First-principles data

Crystal & Space group & Method & net magnetic moment μ [μB/atom] \\
\hline
CoYGe2 & Cmcm & r²SCAN & 0.00 \\
IrNaS2 & P-3m1 & r²SCAN & 0.00 \\